Computed values

crystal  space group  method  result  experiment
Rb3TaTe4  I-43m  HSE06  calculated minimum vertical gap between the valence and conduction bands 2.05 eV  -
Ag₄ClO₄V  I4̄, no. 82  HSE06  calculated minimum vertical gap between the valence and conduction bands 2.74 eV  -
F₂I₂Sn  C2/m, no. 12  HSE06  calculated minimum vertical gap between the valence and conduction bands 1.99 eV  -
tetrasodium silicate  Cmcm, no. 63  HSE06  calculated minimum vertical gap between the valence and conduction bands 4.80 eV; density ρ 2.66 g/cc; energy above the convex hull of competing phases 72 meV atom⁻¹  Na4SiO4 (β (low temperature)): density = 2.58 g/cm³
CaHfO3  R3c  r2SCANh  calculated minimum vertical gap between the valence and conduction bands 6.23 eV; density ρ 6.83 g/cc; energy above the convex hull of competing phases 16 meV atom⁻¹  -
BaCaP₂Se₆  P2₁, no. 4  HSEsol  calculated minimum vertical gap between the valence and conduction bands 3.18 eV; density ρ 4.49 g/cc; energy above the convex hull of competing phases 9 meV atom⁻¹  -
NaAlTiO4  P-6  HSE06  calculated minimum vertical gap between the valence and conduction bands 4.00 eV  -
BaBi₃ClO₅  Cm, no. 8  HSE06  calculated minimum vertical gap between the valence and conduction bands 2.44 eV  -